According to LDA, Zr<sub>5</sub>CN<sub>4</sub> (space group R-3m) has a ρ of 7.40 g cm⁻³, an energy relative to the most stable decomposition products of 17 meV per atom and a D(E<sub>F</sub>) of 0.18 per eV per atom.
At the r2SCAN level, SiB<sub>2</sub>O<sub>5</sub> (space group Pna2<sub>1</sub>) shows a ρ of 2.20 g cm⁻³, an energy relative to the most stable decomposition products of 42 meV per atom and a cohesive energy of 6.59 eV atom⁻¹.
According to r²SCAN+U, Ca7ZnMn8Te8O48 (space group P312) has a ρ of 4.87 g cm⁻³ and an energy relative to the most stable decomposition products of 6 meV per atom.
According to r²SCAN+rVV10, RbY<sub>3</sub>In<sub>2</sub>Se<sub>6</sub> (space group P-1) has a ρ of 5.01 g cm⁻³ and a cohesive energy of 4.63 eV atom⁻¹.
Measurements on CaAl2Si2O7(OH)2(H2O) (lawsonite, Cmcm) find a density of 3.09 g/cm³ (given as specific gravity). According to r2SCAN, low-temperature lawsonite CaAl<sub>2</sub>Si<sub>2</sub>O<sub>7</sub>(OH)<sub>2</sub>·H<sub>2</sub>O (space group Pna2<sub>1</sub>) has a ρ of 3.11 g cm⁻³, an energy relative to the most stable decomposition products of -3 meV per atom and a cohesive energy of 5.53 eV atom⁻¹.
At the r2SCAN level, La<sub>3</sub>NbO<sub>7</sub> (space group Pnma) shows a ρ of 6.20 g cm⁻³, an energy relative to the most stable decomposition products of -36 meV per atom and a cohesive energy of 7.04 eV atom⁻¹.
According to r²SCAN+U+rVV10, Tl2La2Ti3O10 (space group I4/mmm) has a ρ of 7.10 g cm⁻³ and an energy relative to the most stable decomposition products of -2 meV per atom.
At the r²SCAN+rVV10 level, Ta<sub>37</sub>Se<sub>30</sub> (space group Pm) (non-spin-polarized) shows a ρ of 11.09 g cm⁻³, a cohesive energy of 6.47 eV atom⁻¹ and a D(E<sub>F</sub>) of 0.431 per eV per atom.
At the r2SCAN level, BaRh<sub>8</sub>Ga<sub>6</sub>Bi<sub>2</sub> (space group P4/mmm) shows a ρ of 10.08 g cm⁻³, a cohesive energy of 4.62 eV atom⁻¹ and a D(E<sub>F</sub>) of 0.299 per eV per atom.
At the r²SCAN+U level, ZnFe2(SeO4)4 (space group P-1) shows a ρ of 3.44 g cm⁻³ and an energy relative to the most stable decomposition products of 37 meV per atom.
At the r2SCAN level, VW<sub>2</sub>Mo<sub>2</sub> (space group I4/mmm) shows a ρ of 13.31 g cm⁻³, an energy relative to the most stable decomposition products of 6 meV per atom, a cohesive energy of 6.46 eV atom⁻¹ and a D(E<sub>F</sub>) of 0.34 per eV per atom.
As measured, MgSe (phase not stated) has a cohesive energy of 662 kJ/mol (heats of formation). As measured, MgSe (rock salt, Fm-3m) has a density of 4.21 g/cm³. At the r2SCAN level, magnesium selenide (MgSe) (space group Pa-3) shows a ρ of 3.54 g cm⁻³, an energy relative to the most stable decomposition products of 119 meV per atom and a cohesive energy of 3.48 eV atom⁻¹.
According to PBEsol, Ti<sub>8</sub>O<sub>15</sub> (space group C2/m) has a ρ of 4.06 g cm⁻³, an energy relative to the most stable decomposition products of 9 meV per atom and a D(E<sub>F</sub>) of 0.24 per eV per atom.
At the r2SCAN level, Sc2Os (space group Pnma) shows a ρ of 7.94 g cm⁻³, an energy relative to the most stable decomposition products of 93 meV per atom, a cohesive energy of 5.74 eV atom⁻¹ and a D(E<sub>F</sub>) of 0.37 per eV per atom.
According to r2SCAN, Zn32S31 (space group P-43m) has a ρ of 4.17 g cm⁻³, an energy relative to the most stable decomposition products of 33 meV per atom and a cohesive energy of 3.13 eV atom⁻¹.
According to r2SCAN, CaReB<sub>4</sub> (space group Pbam) has a ρ of 7.24 g cm⁻³, an energy relative to the most stable decomposition products of -18 meV per atom and a cohesive energy of 6.18 eV atom⁻¹.